## Sc2PdPt8Bi (space group I4/mmm), far pair
r2SCAN+SOC results
density of states within about 0.4 eV of the Fermi level: 0.488 states/eV per atom

## Ba2Cu3O5(100) surface (space group Cmmm, No. 65), film 7.9 angstroms in thickness
HSE06 hybrid DFT results
remark: doubtful: it includes the strain energy of another functional's geometry
surface energy: 0.55 J/m²

## In7NP6 (space group Imm2, No. 44), neutral In vacancy (site 3 of 4), pure-element reservoirs, 28-atom supercell
SCAN+rVV10 results
remark: doubtful: it includes the strain energy of another functional's geometry
formation energy: 4.67 eV

## Zr2Ta2WC5 (space group C2/m, No. 12), neutral H interstitial, pure-element reservoirs, 30-atom supercell
HSE06 hybrid DFT results
remark: doubtful: it includes the strain energy of another functional's geometry
formation energy: 1.54 eV

## Zr6C5O (space group C2/m), (010) surface, 14.8 Å film
MACE-MPA-0 (machine-learned potential) results
surface energy: 3.41 J/m²

## YSI, Se replacing S in a sheet, on 1 of 12 sublattice sites
GGA-PBEsol results
ionization potential: 6.52 eV

## Ni8P (space group I4/mmm, No. 139)
r2SCAN meta-GGA results
net magnetic moment: 0.45 μB per atom

## MgZr2Ti (space group P4/mmm), (110) surface, 6.4 Å film
MACE-MPA-0 (machine-learned potential) results
surface energy: 1.28 J/m²